Simulation summary

crystal  space group  system  functional  remark  result
MgZn<sub>7</sub>O<sub>8</sub>  P3m1  (0001) in-plane biaxial strain of -3%  r2SCAN meta-GGA  -  softest optical mode frequency at q = 0 (negative if unstable) 85.59 1/cm; ε<sub>∞</sub> (isotropic average) 4.067; direction-averaged n(0) 2.017
CoMoN<sub>2</sub>  P6<sub>3</sub>mc  -  AM05  -  average DOS within approximately ±0.2 eV of the Fermi level 0.679 states/eV per atom; spin polarisation in the vicinity of the Fermi level -41.82 %; maximum spin magnetic moment on a single atom 0.710 μ_B
MgRh<sub>2</sub>In  Fm-3m  -  r2SCAN+SOC  -  average DOS within approximately ±0.2 eV of the Fermi level 0.320 states/eV per atom
Li<sub>3</sub>BaSr<sub>2</sub>P<sub>3</sub>  R32  -  r2SCAN meta-GGA  doubtful  harmonic average of the effective mass of holes over crystal directions 0.287 m_0